Calculated properties

one cadmium atom on an unsupported 1H-WSe$_{2}$ monolayer with two neighbouring selenium vacancies on the upper side, at its adsorption site for approach from above by r²SCAN+rVV10 => Bader charge of Cd 0.35 e, Hirshfeld moment of Cd 0.18 μB, net spin moment 2 μB, shortest Cd-W distance 2.82 Å